Crystal & Symmetry & Functional & Maximum local magnetic moment [μ_B] & J_s [T] & Absolute DOS spin polarization at E_F [%] & FM stabilisation energy against the most favourable competing order [meV per magnetic atom] \\
\hline
Mn6IrAl & Amm2, #38 & r²SCAN & 3.72 & 0.77 & 27 & -174 \\